Computed values

## W2S3Se in Pc, sheet, 1 layer
DFT-PBEsol results
remark: doubtful
electron affinity: 3.5 eV

## cubic AuSr2Sb in Fm-3m, No. 225, neutral Au vacancy defect, 32-atom cell
DFT-HSE06 results
largest spin moment on one atom: 0.033 μB